DFT results

## RhLaSi in P2₁3, Sn_{Si} defect, on 1 of 8 sublattice sites
vdW-DF2 results
remark: doubtful: it includes the strain energy of another functional's geometry
ΔE_sub: 0.7 eV

## WNb₃C₄ in R3̄m, Ta_{W} defect, on 1 of 4 sublattice sites
GGA-PBEsol results
density of states within about 0.4 eV of the Fermi energy: 0.364 states/eV per atom